{"compound": "gas-phase abstraction pathway from Zn(CH3)2 + H to Zn(CH2)(CH3) + H2", "method": "PBE0-D3(BJ)//ωB97X-D3(BJ)", "reaction enthalpy at 298 K [kJ/mol]": -7.6}
{"compound": "aqueous [ZrCl2(H2O)6]²⁺", "system": "dodecahedral, singlet", "method": "B3LYP-D4/C-PCM with no outer waters", "bond length from Zr to Cl [Å]": 2.474, "shortest bond length from Zr to water [Å]": 2.241, "longest bond length from Zr to water [Å]": 2.333}